Computed values

DFT (r2SCAN) predicts that a substitutional fluorine impurity at the oxygen site in m-zirconium oxide (threefold O site, charge +1) has a shortest F–O interatomic distance of 2.50 Å, a spring constant for stretching between fluorine and the closest oxygen atom of 3.6 eV/Å², a separation of fluorine from its 2nd nearest neighbouring oxygen atom of 2.56 Å and a F–O stretching force constant for the 2nd nearest O atom of 3.2 eV/Å².